formula; space group; case; method; result
Si; Fd-3m; pure shear stress on the (001) plane in the [100] direction; RPBE; true shear stress (at 21% shear strain) 12.4 GPa
MoSi2; I4/mmm; C11b, [100](013) shear, all other σij = 0; DFT (PBEsol); "true shear stress (at 1.4% shear strain) 2.86 GPa; true shear stress (at 3.5% shear strain) 7.10 GPa; true shear stress (at 7% shear strain) 13.8 GPa; true shear stress (at 10.5% shear strain) 19.9 GPa; true shear stress (at 14% shear strain) 24.8 GPa; true shear stress (at 17.5% shear strain) 28.3 GPa"